First-principles data

At the transition-state theory on rev-vdW-DF2//r2SCAN+rVV10 level, bis(ethylcyclopentadienyl)ruthenium adsorbed on a full inhibitor layer of 1,3-diisopropylimidazol-2-ylidene (bound by IiPr → C9H15N2* + ½ H2; 1.7 per nm²) on clean TiN(100) (cell footprint 1.78 nm²) (remark: not checked against measurements; with estimated vibrations) shows a Arrhenius activation energy of molecular desorption (250 °C) of 0.70 eV, a log10 of the rate constant of molecular desorption in s⁻¹ (150 °C) of 9.8, a log10 of the rate constant of molecular desorption in s⁻¹ (250 °C) of 11.5 and a log10 of the rate constant of molecular desorption in s⁻¹ (350 °C) of 12.5.
At the transition-state theory on HSE06-D3(BJ)//r2SCAN+rVV10 level, H2O adsorbed on a full inhibitor layer of acetic acid (bound by AcOH + OH* → C2H3O2* + H2O; 6.7 per nm²) on a-HfO$_{2}$ with an OH site density of 6.7 sites/nm² (cell footprint 1.19 nm²) (remark: r2SCAN+rVV10 missed its lab check on layers' densities and losses; one patch of a glass that a learned potential made) shows a Arrhenius activation energy of molecular desorption (250 °C) of 0.47 eV, a log10 of the rate constant of molecular desorption in s⁻¹ (150 °C) of 10.3, a log10 of the rate constant of molecular desorption in s⁻¹ (250 °C) of 11.4, a log10 of the rate constant of molecular desorption in s⁻¹ (350 °C) of 12.1 and a log10 of the rate constant of molecular desorption in s⁻¹ (450 °C) of 12.6.
According to transition-state theory on rev-vdW-DF2//r2SCAN+rVV10, the reaction imidazole → N2C3H3* + H* (by N-H scission) on clean Ru(0001) (1.01 nm² periodic slab, gas held at 10 Pa) (remark: this method missed its lab check on sticking probabilities; with estimated vibrations) has a log10 of the rate constant of the reaction from the adsorbed state in s⁻¹ (250 °C) of 7.6.
At the HSE06-D3(BJ)//r2SCAN+rVV10 level, the reaction [C2H3O2]* + CoCp(CO)2 → [C2H3O2]Co(C5H5)(CO)* + CO (CoCp(CO)2 = dicarbonyl(cyclopentadienyl)cobalt) at a full inhibitor layer of acetic acid (bound by AcOH + OH* → C2H3O2* + H2O; 0.7 per nm²) on methyl-functionalized amorphous SiO$_{2}$ (model of SiOCH) with 2.8 Si-CH$_{3}$/nm² and 1.4 OH/nm² (cell footprint 1.45 nm²) (remark: not checked against measurements; its electronic state is in doubt; one patch of a glass that a learned potential made; the slab may have a lower form) shows a transition-state energy (relative to the separated reactants) of 1.17 eV and an activation barrier (from the adsorbed state) of 1.94 eV.
At the transition-state theory on r2SCAN+rVV10 level, MoO2Cl2 adsorbed on half-monolayer Cl adsorbed in the fourfold hollows of Cu(100) (c(2×2) overlayer) (1.01 nm² periodic slab, gas held at 10 Pa) (remark: not checked against measurements) shows a log10 of the equilibrium fractional coverage by the intact molecule, ignoring reactions (250 °C) of -9.1.
According to transition-state theory on ωB97M-V//r2SCAN+rVV10, the reaction N-[C6H12BO2]* + HfCl4 → N-HfCl3* + [C6H12BO2]Cl at a full inhibitor layer of pinacolborane (bound by HBpin + H* → BC6H12O2* + H2; 1.7 per nm²) on NH$_{2}$/NH-terminated amorphous Si$_{3}$N$_{4}$ (4.3 NH$_{2}$/nm², 4.3 NH/nm²) (1.16 nm² periodic slab, gas held at 10 Pa) (remark: not checked against measurements; an unconfirmed saddle; its edge-sharing tetrahedra may be unusually reactive; one patch of a glass that a learned potential made; the slab has a lower form; with estimated vibrations) has a log10 of the net rate per site in s⁻¹, ignoring competing reactions (150 °C) of -8.3, a log10 of the net rate per site in s⁻¹, ignoring competing reactions (250 °C) of -4.2 and a log10 of the net rate per site in s⁻¹, ignoring competing reactions (350 °C) of -1.4.
According to transition-state theory on rev-vdW-DF2//r2SCAN+rVV10, the reaction [C6H12BO2]* + Hf(NMe2)4 → NMe2* + [C6H12BO2]Hf(NMe2)3* (Hf(NMe2)4 = tetrakis(dimethylamido)hafnium) at a full inhibitor layer of pinacolborane (bound by HBpin → BC6H12O2* + ½ H2; 2.7 per nm²) on clean W(110) (1.48 nm² periodic slab, gas held at 10 Pa) (remark: not checked against measurements; from a constrained structure, not a true saddle; with estimated vibrations) has a log10 of the rate constant of the reaction from the adsorbed state in s⁻¹ (250 °C) of -37.5.
According to transition-state theory on optB88-vdW//r2SCAN+rVV10, the reaction Mo(CO)6 → MoC6O6(NH2)* (in which the surface's Si-N bond parts, with what it took from the surface in brackets) on Si(100)-(2×1) surface with one NH$_{2}$ and one H per dimer and all NH$_{2}$ groups aligned on one side of the row (1.18 nm² periodic slab, gas held at 10 Pa) (remark: r2SCAN+rVV10 missed its lab check on sticking probabilities; the product can fall back, so it assumes a further step that takes 1 s; with estimated vibrations) has a log10 of the net rate per site in s⁻¹, ignoring competing reactions (150 °C) of -12.6, a log10 of the net rate per site in s⁻¹, ignoring competing reactions (250 °C) of -13.2, a log10 of the net rate per site in s⁻¹, ignoring competing reactions (350 °C) of -13.6 and a log10 of the net rate per site in s⁻¹, ignoring competing reactions (450 °C) of -13.9.